DFT-PBEsol run on SnGe5N8 (Pm) (remark: doubtful) finished: hole conductivity effective mass (directional harmonic mean) = 4.595 m₀
RPBE run on ordered CdTe0.25Se0.5S0.25 (P-42m, tetragonal) finished: hole conductivity effective mass (directional harmonic mean) = 0.209 m₀
PBE+D3(BJ) run on LaY3O4I4 (I4mm, tetragonal) (remark: doubtful) finished: hole conductivity effective mass (directional harmonic mean) = 0.706 m₀
DFT (LDA) run on ZrAsBr (P3m1, trigonal) (remark: doubtful) finished: hole conductivity effective mass (directional harmonic mean) = 1.091 m₀
PBE+D3 run on CdPO3 (R3, rhombohedral) (remark: doubtful) finished: hole conductivity effective mass (directional harmonic mean) = 5.518 m₀
DFT (r2SCAN) run on Ba4F4BrClI2 (I4mm, tetragonal) (remark: doubtful) finished: hole conductivity effective mass (directional harmonic mean) = 1.304 m₀
DFT-PBEsol run on HfZrTiGeO8 (P222, orthorhombic) (remark: doubtful) finished: hole conductivity effective mass (directional harmonic mean) = 2.447 m₀
DFT (r2SCAN) run on SnHfSi2O8 (Imm2, orthorhombic) finished: hole conductivity effective mass (directional harmonic mean) = 1.632 m₀
DFT-PBEsol run on InGa3AlP5 (R3m) finished: hole conductivity effective mass (directional harmonic mean) = 0.279 m₀, G_VRH = 45.48 GPa, Hill Young's modulus EH = 114.8 GPa, elastic tensor component C11 = 148.5 GPa, elastic tensor component C12 = 49.08 GPa
DFT-PBE run on ordered Sc0.5In0.5N (C2/m, monoclinic) (remark: doubtful) finished: hole conductivity effective mass (directional harmonic mean) = 0.651 m₀
DFT (r2SCAN) run on lithium aluminate (P41212, tetragonal) finished: hole conductivity effective mass (directional harmonic mean) = 2.583 m₀
DFT-PBE run on zinc blende boron arsenide finished: hole conductivity effective mass (directional harmonic mean) = 0.229 m₀
PBE+D3(BJ) run on In5GaSe6 (Cm) finished: hole conductivity effective mass (directional harmonic mean) = 0.109 m₀
DFT (LDA) run on ScNbO4 (Pc) (remark: doubtful) finished: hole conductivity effective mass (directional harmonic mean) = 4.275 m₀
r²SCAN+D4 run on In4Ga2Se5S (Cm, monoclinic) finished: hole conductivity effective mass (directional harmonic mean) = 0.239 m₀
DFT (LDA) run on ordered GeS0.2Te0.8 (Cm, monoclinic) (remark: doubtful) finished: hole conductivity effective mass (directional harmonic mean) = 0.066 m₀
DFT (r2SCAN) run on Mg4ZrGeO8 (I-4, tetragonal) (remark: doubtful) finished: hole conductivity effective mass (directional harmonic mean) = 3.019 m₀
DFT (r2SCAN) run on MgGe2O5 (P-1, triclinic) (remark: doubtful) finished: hole conductivity effective mass (directional harmonic mean) = 2.918 m₀
r²SCAN+D4 run on ordered Ga0.2Al0.8As (Cm, monoclinic) finished: hole conductivity effective mass (directional harmonic mean) = 0.241 m₀
vdW-DF-C09 run on Mg4Zn2S3Te3 (Cm) finished: hole conductivity effective mass (directional harmonic mean) = 0.440 m₀, energy of mixing ΔE_mix (reference states: Mg2STe and Zn2STe, both in space group P3m1) = 2.956 meV/atom
RPBE run on YSc2InN4 (I-4m2, tetragonal) finished: hole conductivity effective mass (directional harmonic mean) = 0.344 m₀
vdW-DF-C09 run on A-type yttrium oxide finished: hole conductivity effective mass (directional harmonic mean) = 0.870 m₀
SCAN run on ordered Sn0.5Ge0.5Se1.5S0.5, nanosheet finished: hole conductivity effective mass (directional harmonic mean) = 0.338 m₀
PBE+D3 run on Li7AgAuN3 (R3m, rhombohedral) finished: hole conductivity effective mass (directional harmonic mean) = 1.553 m₀
DFT (r2SCAN) run on CuAg3O2 (R-3m, rhombohedral) finished: hole conductivity effective mass (directional harmonic mean) = 0.507 m₀, highest Γ-point phonon frequency of the simulation cell = 650.9 cm^-1, energy of mixing ΔE_mix (reference states: Cu2O and Ag2O, both in space group Pn-3m) = -25.53 meV/atom
vdW-DF run on BaSr4Ta2Nb2O15 (P3m1, trigonal) finished: hole conductivity effective mass (directional harmonic mean) = 1.473 m₀
LDA (VWN) run on InGaSeTe (R3m) finished: hole conductivity effective mass (directional harmonic mean) = 0.138 m₀
DFT (LDA) run on Mg3Cd3S3TeSe2 (P31m, trigonal) finished: hole conductivity effective mass (directional harmonic mean) = 0.442 m₀, highest Γ-point phonon frequency of the simulation cell = 348.5 cm^-1, energy of mixing ΔE_mix (reference states: MgCdSTe and MgCdSSe, both in space group P3m1) = -2.087 meV/atom
PBE+D3(BJ) run on SnPtS4 (P2/m, monoclinic) finished: hole conductivity effective mass (directional harmonic mean) = 0.503 m₀, G_VRH = 30.32 GPa, Hill Young's modulus EH = 74.38 GPa, Hill-averaged Poisson ratio = 0.227
PBE+D3(BJ) run on ordered Hf0.4Zr0.6S2 (C2/m, monoclinic), nanosheet, 2-layer-thick film (remark: doubtful: differences from other cells or methods may come from unequal k-meshes, smearings or other settings) finished: hole conductivity effective mass (directional harmonic mean) = 0.263 m₀
DFT-PBEsol run on NaCoF4 (Cmmm, orthorhombic) (remark: doubtful) finished: hole conductivity effective mass (directional harmonic mean) = 7.094 m₀, G_VRH = 21.59 GPa, Hill Young's modulus EH = 57.17 GPa, Hill-averaged Poisson ratio = 0.324, longitudinal wave speed cL in a polycrystal = 4.931 km/s, S-wave velocity of the polycrystalline material = 2.514 km/s
DFT (LDA) run on ordered GeS0.5Se0.5 (P21/m, monoclinic) finished: hole conductivity effective mass (directional harmonic mean) = 0.586 m₀